{"compound": "Sc2Fe2Al", "space_group": "Immm", "method": "r²SCAN", "magnetization M [μ_B/atom]": 0.00}
{"compound": "Fr3NaCd2F9", "space_group": "P-3m1", "method": "r²SCAN", "magnetization M [μ_B/atom]": 0.07}
{"compound": "Li2NiNpO6", "space_group": "P1", "method": "r2SCAN+U", "magnetization M [μ_B/atom]": 0.10}
{"compound": "KReOBr4", "space_group": "C2/m", "method": "r2SCAN+rVV10", "magnetization M [μ_B/atom]": 0.00}
{"compound": "Am3AsSe2", "space_group": "Immm", "method": "r2SCAN+rVV10", "magnetization M [μ_B/atom]": 3.33}
{"compound": "BaAg2OsBr8", "space_group": "P-1", "method": "r2SCAN+rVV10", "magnetization M [μ_B/atom]": 0.00}
{"compound": "Eu3Co2H12", "space_group": "P-3m1", "method": "r²SCAN", "magnetization M [μ_B/atom]": 1.24}
{"compound": "Li2SrOsCl8", "space_group": "P-1", "method": "r2SCAN+rVV10", "magnetization M [μ_B/atom]": 0.00}
{"compound": "CsCoBr4", "space_group": "I4122", "method": "r2SCAN+U+rVV10", "magnetization M [μ_B/atom]": 0.00}
{"compound": "Li2Hg2IrO6", "space_group": "C2/m", "method": "r²SCAN", "magnetization M [μ_B/atom]": 0.09}
{"compound": "Cu4OF6", "space_group": "P42/nmc", "method": "r2SCAN+U", "magnetization M [μ_B/atom]": 0.00}
{"compound": "Hf2MnFe3", "space_group": "P63/mmc", "method": "r²SCAN", "magnetization M [μ_B/atom]": 1.20}
{"compound": "Na3PaHf2Se6", "space_group": "C2/m", "method": "r²SCAN", "magnetization M [μ_B/atom]": 0.00}
{"compound": "FeIr6Zn", "space_group": "P4/mmm", "method": "r²SCAN", "magnetization M [μ_B/atom]": 0.00}
{"compound": "Fe2SbS3", "space_group": "Pm", "method": "r²SCAN", "magnetization M [μ_B/atom]": 0.00}
{"compound": "GdCuZn2", "space_group": "Cmcm", "method": "r²SCAN", "magnetization M [μ_B/atom]": 1.89}